Simulation summary

| crystal | symmetry | system | theory | remark | result |
|---|---|---|---|---|---|
| Sb-substituted β-Ga2O3 (C2/m, Sb on Ga sites, Sb/(Sb+Ga) = 8.33 at.%, 3.2×10²¹ cm⁻³) | - | neutral dopant in a periodic supercell, site coordinated by 6 O, undoped r2SCAN lattice parameters, C_s site symmetry, without SOC | HSE06 on r2SCAN geometries | not checked against measurements | calculated mean energy of the impurity band in the gap (above the valence band edge) 2.62 eV; calculated bottom of the impurity band in the gap (above the valence band edge) 2.04 eV; calculated top of the impurity band in the gap (above the valence band edge) 2.79 eV; filling of the impurity band in the gap 100 %; share on Sb of the impurity band in the gap 36 %; share on Sb's neighbors of the impurity band in the gap 53 % |
| bare NiAl(110) surface | - | N atom (bonded to 2 H and C, and to Al of the surface) of intact adsorbed aniline, coverage = 1.08/nm2 | PBEsol ΔSCF on r2SCAN+rVV10 geometries | its lab check passed, but had no case like this | core-level N 1s binding energy (from the Fermi level, calibrated to one measured line) 400.50 eV |
| Li2Si | R-3m | r2SCAN structure | LAK | - | product ρλ of resistivity and mean free path (constant mean free path, along a) 17.5 ×10⁻¹⁶ Ω m²; product ρλ of resistivity and mean free path (constant mean free path, along c) 71.4 ×10⁻¹⁶ Ω m²; product ρλ of resistivity and mean free path (constant mean free path, from the conductivity's mean over directions) 23.3 ×10⁻¹⁶ Ω m² |
| bare TiN(100) surface | - | C atom (bonded to 3 H and N; one of 2 alike) of intact adsorbed 1,3-dimethylimidazol-2-ylidene, coverage = 0.86/nm2 | r2SCAN on r2SCAN+rVV10 geometries | the hole is probably overscreened in this small cell | Bader charge of C (with the core hole, counting its charge) -0.83 e; adsorbate's gain of Bader electrons with the core hole (which overstates the charge transfer) 0.67 |
| isolated B⁰–Ir⁰ atom pair | - | head-on approach along the lowest potential curve found, at the stated c.m. energy | scalar-relativistic ωB97M-V | not checked against measurements | distance of closest approach (at 1000 eV) 0.4207 Å; distance of closest approach (at 3000 eV) 0.2755 Å |
| NiSi(010) without adsorbates, in the Pnma convention that takes b as the shortest axis | - | reaction Ru(tmm)(CO)3 → Ru(tmm)(CO)2* + CO* (Ru(tmm)(CO)3 = tricarbonyl(trimethylenemethane)ruthenium) at a full inhibitor layer of aniline (bound by aniline → C6H6N* + H*; 2.7 per nm²), less one molecule per cell,, lateral cell area: 1.13 nm² | optB88-vdW//r2SCAN+rVV10 | not checked against measurements; other bonds change too; the slab has a lower form; the top may be a constrained point on the way into the layer | transition-state energy (relative to the separated reactants) -0.09 eV; shift of the transition-state energy by the inhibitor (inhibited less uninhibited surface, each at its best site) 1.05 eV |
| initially bare wurtzite ZnO(10-10), after replacing 3.0 O per nm² by 2 Br each | - | 1.34 nm² cell | rev-vdW-DF2//r2SCAN+rVV10 | a rebuilt layer, which a real surface needn't reach | shift of the vacuum level from the unmodified surface (against the potential deep in the slab) 0.49 eV |
| Cu2O | Pn-3m | As on Cu's site | r2SCAN | - | distance from the As atom to its nearest neighbour, O (charge -2) 1.80 Å; displacement of the As atom from the lattice site (charge -2) 0.85 Å |
| reaction Mo(acac)* → Mo(CH3C(O)CHC(CH2)O)* + H* on Mo(321) | - | acac: acetylacetonate | rev-vdW-DF2 | this method puts whole depositions too far uphill | reaction energy (each species adsorbed separately) -0.70 eV |
| a-InGaZnO (In:Ga:Zn = 5:1:6) | - | O atom (bonded to 3 In and 1 Ga; to 2 In and 1 Ga without the defect; 3.19 Å from the defect) at an O vacancy (charge +2; the missing O was bonded to 1 In, 1 Ga and 1 Zn; nearest metals Zn at 2.4 Å, Ga at 2.7 Å, In at 2.8 Å, Zn at 3.2 Å and Zn at 3.3 Å) | LAK on r2SCAN geometries | such values missed their lab check; a learned potential made the glass | quadrupole coupling C_Q of ¹⁷O 4.10 MHz |
| clean (-111)-oriented monoclinic ZrO2 surface | - | C atom (in C9H24HfN3; bonded to 2 H, N and C; one of 3 alike) of the adsorbed product of the step Hf(NEtMe)4 → Hf(NEtMe)3* + NEtMe*, coverage = 0.75/nm2 | HSE06 ΔSCF on r2SCAN+rVV10 geometries | not checked against measurements; the product may have lower forms | core-level C 1s binding-energy shift (relative to C bonded to 2 H, N and C in gaseous Hf(NEtMe)4) -0.09 eV |
| bare Rh(111) | - | surface Rh atom (bonded to 9 Rh, and to C of the adsorbate; 0.2 Å above the adsorbate-free surface's top heavy atom) beside intact adsorbed acetylacetone (enol), coverage 1.01 per nm² | r2SCAN ΔSCF on r2SCAN+rVV10 geometries | its lab check passed, but had no case like this | core-level Rh 3d5/2 binding energy (from the Fermi level, calibrated to one measured line) 306.85 eV; core-level Rh 3d5/2 binding-energy shift (relative to the substrate's own line) -0.37 eV; initial-state part of the Rh 3d5/2 shift (relative to the substrate's own line) -0.58 eV; final-state (screening) part of the Rh 3d5/2 shift (relative to the substrate's own line) 0.21 eV |